Computed values

At the optB88-vdW//rev-vdW-DF2 level, I(ads) on Cu(111) (remark: the same calculation in rev-vdW-DF2 missed its lab check) shows an adsorption energy (negative if bound) of -2.82 eV and a formation energy (against HI(g) and H2(g)) of -1.74 eV.

At the harmonic transition-state theory on r²SCAN+rVV10//rev-vdW-DF2 level, the reaction C2H4* + O* → CH2CH* + OH* on Ru(10-15) (remark: the same calculation in rev-vdW-DF2 missed its lab check on barriers) shows a log10 of the forward rate constant in s⁻¹ (200 °C, per site at unit coverages) of -4.7, a log10 of the forward rate constant in s⁻¹ (300 °C, per site at unit coverages) of -1.6, a log10 of the forward rate constant in s⁻¹ (400 °C, per site at unit coverages) of 0.6 and a log10 of the backward rate constant in s⁻¹ (300 °C, per site at unit coverages) of 0.0.

At the HSE06 level, B on Ga's site next to interstitial N in wurtzite GaN in P63mc (in its lowest form at each charge) (remark: not checked against measurements) shows a relaxation volume (charge -1, Fermi level at the valence band top) of -1.2 Å³, a relaxation volume (charge -1, Fermi level at the conduction band bottom) of -7.3 Å³, a slope of the formation energy with tensile biaxial strain in the (001) plane (charge -1, Fermi level at the valence band top) of -44 meV/%, a slope of the formation energy with tensile strain under uniaxial stress along [100] (charge -1, Fermi level at the valence band top, minimum over orientations) of -75 meV/% and a slope of the formation energy with tensile strain under uniaxial stress along [100] (charge -1, Fermi level at the valence band top, maximum over orientations) of 106 meV/%.

According to LC-ωPBE-D3(BJ)/SMD//B3LYP-D4 with no outer waters, the aqueous conversion of [TeO(C6H4O2)(OH)3]⁻ (octahedral, singlet, ligand bound by 2 phenolic O) to [TeO(C6H5O2)(OH)4]⁻ (octahedral, singlet, ligand bound by 1 phenolic O, protonated at phenolic O) (balanced by liquid water; ligand, in any protonation state: catecholate) (remark: not checked against measurements) has a standard Gibbs energy change at 25 °C of 28.9 kJ/mol.